Mg2Zn2S3Te (R3m); BLYP; minimum optical phonon frequency ω$_{min}$ at the Γ point (imaginary modes negative) 26.25 cm^-1
CaZr2Pd2 (I4/mmm); PBEsol; minimum optical phonon frequency ω$_{min}$ at the Γ point (imaginary modes negative) 113.9 cm^-1; ab-plane electron-phonon resistivity at room temperature 23.81 μΩ cm; 300 K lattice-scattering resistivity along c 29.94 μΩ cm; electron-phonon coupling strength λ 0.189; electronic MFP λ$_e$ (T = 300 K) 10.45 nm
Ge$_{13}$C (I$\bar{4}$m2, #119); PET-OMAD-S (machine-learned potential); minimum optical phonon frequency ω$_{min}$ at the Γ point (imaginary modes negative) 46.08 cm^-1
metacinnabar (HgS), +3% biaxial strain parallel to (001); WC (remark: doubtful: the pseudopotential, basis or grid may have caused an error); minimum optical phonon frequency ω$_{min}$ at the Γ point (imaginary modes negative) 189.2 cm^-1
Hg4S3Te (R3m), on the lattice of Cd4S3Te; PET-OMAD-S (machine-learned potential); minimum optical phonon frequency ω$_{min}$ at the Γ point (imaginary modes negative) 12.73 cm^-1
TaS$_2$ (R$\bar{3}$m, #166), [11$\bar{2}$0], [1$\bar{1}$00] shear strain component = +4.5%; r²SCAN+D3(BJ); minimum optical phonon frequency ω$_{min}$ at the Γ point (imaginary modes negative) 221.8 cm^-1
InScSe$_2$ (P6$_3$/mmc, #194), +1% biaxial strain parallel to (0001); PET-OMat-S (machine-learned potential); minimum optical phonon frequency ω$_{min}$ at the Γ point (imaginary modes negative) 35.09 cm^-1
Li2SnGeSe2S2 (Fmm2); HSE06; minimum optical phonon frequency ω$_{min}$ at the Γ point (imaginary modes negative) 52.60 cm^-1
MoNbZr (P3m1, #156); HSE06; minimum optical phonon frequency ω$_{min}$ at the Γ point (imaginary modes negative) 162.4 cm^-1
In$_5$AlP$_4$Bi$_2$ (P3m1, #156); r2SCAN; minimum optical phonon frequency ω$_{min}$ at the Γ point (imaginary modes negative) 16.75 cm^-1
Al$_4$AgMg (C2/m, #12), +1.6% biaxial strain parallel to (001); PET-OMat-S (machine-learned potential); minimum optical phonon frequency ω$_{min}$ at the Γ point (imaginary modes negative) 77.17 cm^-1
monoclinic NbAlO$_4$ (C2/m, #12), -1% biaxial strain parallel to (001); r2SCAN; minimum optical phonon frequency ω$_{min}$ at the Γ point (imaginary modes negative) 129.9 cm^-1; ε$_∞$ (isotropic average) 3.890; direction-averaged n(0) 1.972
In$_2$Te (C2/m, #12), -3% biaxial strain parallel to (001); PBEsol; minimum optical phonon frequency ω$_{min}$ at the Γ point (imaginary modes negative) 15.66 cm^-1
ZrPtGe (F-43m); PET-OMat-S (machine-learned potential); minimum optical phonon frequency ω$_{min}$ at the Γ point (imaginary modes negative) 167.2 cm^-1
Na$_3$TeF (Pm$\bar{3}$m, #221), [111] axis strained uniaxially by +2.4%; PBEsol; minimum optical phonon frequency ω$_{min}$ at the Γ point (imaginary modes negative) 95.97 cm^-1; ε$_∞$ (isotropic average) 4.166; direction-averaged n(0) 2.041; birefringence Δn (n$_e$ − n$_o$) 0.020
Zn$_2$FePd$_3$ (P4/mmm, #123); PBEsol; minimum optical phonon frequency ω$_{min}$ at the Γ point (imaginary modes negative) 87.57 cm^-1
SrGeNb$_2$O$_8$ (C2/m, #12), -1% biaxial strain parallel to (001); PBEsol; minimum optical phonon frequency ω$_{min}$ at the Γ point (imaginary modes negative) 55.12 cm^-1
Pt$_3$SnZrSe$_{10}$ (P3m1, #156), at p = 3 GPa; rVV10; minimum optical phonon frequency ω$_{min}$ at the Γ point (imaginary modes negative) 22.15 cm^-1
Tl$_2$CuPS$_2$ (I$\bar{4}$m2, #119); PET-OMat-S (machine-learned potential) (remark: metallic, and in good metals electrons carry most of the heat; the lattice part leaves out scattering by electrons, so may be too high); minimum optical phonon frequency ω$_{min}$ at the Γ point (imaginary modes negative) 33.62 cm^-1; κ$_l$,avg (300 K) 4.518 W/m-K; lattice thermal conductivity perpendicular to the c axis at room temperature 5.273 W/m-K; κ$_L$,c(300 K) 3.009 W/m-K; isotopically pure lattice thermal conductivity κ$_{pure}$ at room temperature, averaged over x, y and z 4.534 W/m-K
Al$_2$PtRu$_3$Ti$_2$ (P4/mmm, #123); PBEsol; minimum optical phonon frequency ω$_{min}$ at the Γ point (imaginary modes negative) 76.23 cm^-1; ab-plane electron-phonon resistivity at room temperature 16.53 μΩ cm; 300 K lattice-scattering resistivity along c 51.06 μΩ cm; electron-phonon coupling strength λ 0.209; electronic MFP λ$_e$ (T = 300 K) 15.81 nm
Zr2WRh (P4/mmm); HSE06; minimum optical phonon frequency ω$_{min}$ at the Γ point (imaginary modes negative) 118.0 cm^-1
CsCo2P2 (I4/mmm), +0.8% uniaxial strain along [001]; r2SCAN; minimum optical phonon frequency ω$_{min}$ at the Γ point (imaginary modes negative) 71.24 cm^-1
CuPt$_2$Co (P4/mmm, #123); optPBE-vdW; minimum optical phonon frequency ω$_{min}$ at the Γ point (imaginary modes negative) 78.78 cm^-1
GdPdZn2Al (Imm2); HSEsol; minimum optical phonon frequency ω$_{min}$ at the Γ point (imaginary modes negative) 86.75 cm^-1
BaSiP$_2$O$_8$ (C2/m, #12), at p = 6 GPa; PBEsol; minimum optical phonon frequency ω$_{min}$ at the Γ point (imaginary modes negative) 93.20 cm^-1; ε$_∞$ (isotropic average) 3.006; direction-averaged n(0) 1.734
V$_2$ZrC$_2$ (R$\bar{3}$m, #166); r2SCAN; minimum optical phonon frequency ω$_{min}$ at the Γ point (imaginary modes negative) 138.2 cm^-1
GaAs (P4$_2$/mnm, #136), +3.6% biaxial strain parallel to (001); HSE06; minimum optical phonon frequency ω$_{min}$ at the Γ point (imaginary modes negative) 41.87 cm^-1
Bi$_2$MgSrCs$_2$ (P$\bar{4}$m2, #115); LDA; minimum optical phonon frequency ω$_{min}$ at the Γ point (imaginary modes negative) 41.12 cm^-1
CuHfSrAs$_2$ (I$\bar{4}$m2, #119); r2SCAN; minimum optical phonon frequency ω$_{min}$ at the Γ point (imaginary modes negative) 60.14 cm^-1
BiCuPdO (P4/nmm, #129); MACE-MPA-0 (machine-learned potential); minimum optical phonon frequency ω$_{min}$ at the Γ point (imaginary modes negative) 24.49 cm^-1
TiSi$_4$C$_5$ (P3m1, #156); r2SCAN; minimum optical phonon frequency ω$_{min}$ at the Γ point (imaginary modes negative) 99.15 cm^-1; ε$_∞$ (isotropic average) 8.637; direction-averaged n(0) 2.939
AlIn$_4$CuTe$_8$ (P$\bar{4}$2m, #111); PET-OMat-S (machine-learned potential); minimum optical phonon frequency ω$_{min}$ at the Γ point (imaginary modes negative) 35.49 cm^-1